[DD-PBE0 on HSE06 geometries] diamond cubic Si in Fd-3m, Vac_Si–Ge_Si center, charge +1, spin 1/2, about Cs symmetry, nucleus: Si with 4 Si at 2.36 Å, 5.92 Å from the atom with the most spin, mean of 2 alike (remark: sensitive to the k-mesh; the isotropic part lacks core polarization): ²⁹Si a_iso = -11.4 MHz, ²⁹Si anisotropic hyperfine parameter b (with A∥ = a + 2b) = -1.86 MHz